First-principles data

At the hybrid DFT (HSE06) level, K2Pt3S4 (Fmmm, No. 69) shows a calculated direct gap Eg^dir of 2.50 eV, a calculated density of 5.97 g/cc and a decomposition energy ΔEd (compound minus competing phases) of 11 meV per atom.

At the r2SCAN+rVV10 level, I3SbSe2Sn2 (Cmcm, No. 63) shows a ΔHf of -0.4 eV per atom.

According to r2SCAN+rVV10, Be2C2Ti (P-3m1, No. 164) has a calculated density of 3.68 g/cc, a decomposition energy ΔEd (compound minus competing phases) of 17 meV per atom, an E_coh per atom of 6.19 eV per atom and a Fermi-level density of states of 0.08 per eV per atom.

At the optB86b-vdW level, AuI4Li (Pc, No. 7) shows a calculated density of 5.81 g/cc and a decomposition energy ΔEd (compound minus competing phases) of 30 meV per atom.

According to r2SCAN+rVV10, Cu2MgO4 (I41/a, No. 88) has a calculated band-gap energy of 0.9 eV.

According to DFT (r2SCAN), Mg6SiSn2 (Immm, No. 71) has a ΔHf of -0.2 eV per atom.

According to r2SCAN+rVV10, ClF5Sc2 (Cmmm, No. 65) has a calculated density of 2.24 g/cc, a decomposition energy ΔEd (compound minus competing phases) of 23 meV per atom and an E_coh per atom of 5.73 eV per atom.

At the hybrid DFT (HSE06) level, F6GePd (R-3, No. 148) shows a ΔHf of -2.1 eV per atom.